Within r2SCAN, from the optical spectrum, NbTeSe (space group R3m) is found to have a free-carrier plasma energy of 2.51 eV.

Within r2SCAN, from the optical spectrum, monoclinic tungsten arsenide (W2As3) (space group C2/m, No. 12) is found to have a free-carrier plasma energy of 2.42 eV.